We ran HSE12s on the (100) surface plane of Sc5AsSe5 (space group #12) (17.1 Å thick layer) and found that its calculated electronic band gap is 0.00 eV.